Simulation summary

Nb₂CH₂ (P-3m1) was studied in DFT-r2SCAN, where its degree of elongation of the equilibrium particle shape equals 1, its flatness of the crystal's equilibrium form equals 1.52, its area fraction of the dominant facet family in the Wulff shape equals 68 %, its weighted surface energy of the Wulff shape equals 1.35 J m⁻², its formation energy of a 5 nm nanoparticle equals -0.365 eV atom⁻¹ and its sphericity of the Wulff shape equals 0.82.